Computed values

1. Pd2RhIn3 (space group P-3m1): SevenNet-0 (machine-learned potential) isotropic shear modulus μ (Hill approximation) 18.70 GPa, VRH Young's modulus 53.57 GPa, elastic tensor component C11 167.6 GPa, elastic tensor component C12 118.9 GPa, elastic tensor component C13 108.1 GPa, elastic tensor component C33 177.4 GPa
2. ScGaAlN3 (space group Imm2): PET-OMAD-S (machine-learned potential) isotropic shear modulus μ (Hill approximation) 136.1 GPa, VRH Young's modulus 338.0 GPa, polycrystalline Poisson's ratio ν (Hill average) 0.242, polycrystalline longitudinal sound velocity 8.736 km/s, aggregate shear-wave velocity V_S 5.095 km/s, Θ_D (elastic) 788.9 K
3. ordered HfGa₀.₅Al₁.₅ (space group R3̄m): PET-OMAD-S (machine-learned potential) isotropic shear modulus μ (Hill approximation) 84.16 GPa, VRH Young's modulus 203.0 GPa, elastic tensor component C11 226.4 GPa, elastic tensor component C12 57.32 GPa, elastic tensor component C13 59.96 GPa, elastic tensor component C33 227.9 GPa
4. SnGe5Se5Te (space group P3m1): GGA-PBEsol isotropic shear modulus μ (Hill approximation) 27.90 GPa, VRH Young's modulus 69.92 GPa, elastic tensor component C11 110.1 GPa, elastic tensor component C12 23.42 GPa, elastic tensor component C13 30.37 GPa
5. CdCuGe₂P₄ (space group I4̄): PET-OMat-S (machine-learned potential) isotropic shear modulus μ (Hill approximation) 30.46 GPa, VRH Young's modulus 80.02 GPa, elastic tensor component C11 98.35 GPa, elastic tensor component C12 62.48 GPa, elastic tensor component C13 57.24 GPa, elastic tensor component C33 94.03 GPa
6. CaAg₄Au (space group R3m): PET-OMAD-S (machine-learned potential) isotropic shear modulus μ (Hill approximation) 31.07 GPa, VRH Young's modulus 83.35 GPa, maximum zone-centre vibrational frequency of the computational cell 248.0 cm^-1, mixing energy relative to CaAu₅ and CaAg₅ in the F4̄3m structure -27.46 meV/atom, polycrystalline Poisson's ratio ν (Hill average) 0.342, polycrystalline longitudinal sound velocity 3.655 km/s
7. Hf₃TeSe₂H₃I₃ (space group Cm): SevenNet-l3i5+D3(BJ) (machine-learned potential) isotropic shear modulus μ (Hill approximation) 28.14 GPa, VRH Young's modulus 73.95 GPa, maximum zone-centre vibrational frequency of the computational cell 1658 cm^-1, mixing energy relative to HfTeHI and HfSeHI in the R3m structure -1.688 meV/atom, polycrystalline Poisson's ratio ν (Hill average) 0.314
8. ordered Cs₀.₂Rb₀.₈I (space group Immm): PET-OMAD-S (machine-learned potential) isotropic shear modulus μ (Hill approximation) 4.54 GPa, VRH Young's modulus 11.80 GPa, polycrystalline Poisson's ratio ν (Hill average) 0.300, polycrystalline longitudinal sound velocity 2.076 km/s, aggregate shear-wave velocity V_S 1.110 km/s, Θ_D (elastic) 100.2 K